DFT results

r²SCAN predicts that LaRhAs (space group P63/mmc) has a magnetization M of 0.0 μB per atom.